crystal & space group & case & theory & remark & result & expt. \\
\hline
Cu4Hf2Se5S & Pm & - & GGA-PBEsol & - & photon energy at which the absorption coefficient reaches 10 μm⁻¹ 1.563 eV; R at 589 nm 40.89 %; refractive index at 589 nm 3.894; 589 nm extinction coefficient 1.549; refractive index at 193 nm 1.948; 193 nm extinction coefficient 1.760 & - \\
T′-La2CuO4 & I4/mmm & - & r2SCAN+D3(BJ)-ATM+SOC & - & density of states N(E) averaged over approximately E$_F$ ± 0.4 eV 0.145 states/eV per atom & - \\
BaTa$_2$O$_6$ & P$\bar{3}$1m & (11$\bar{2}$0) face, 10.7 Å film & HSE06 hybrid DFT & - & calculated energy band gap 5.7 eV & bulk BaTa2O6 (orthorhombic): band gap 4.1 eV \\
SrCoGa$_5$ & P4/mmm & Hf-for-Sr substitution (Hf$_{Sr}$), 1 in 4 & SOGGA11 & doubtful: it includes the strain energy of another functional's geometry & substitution energy -1.0 eV & - \\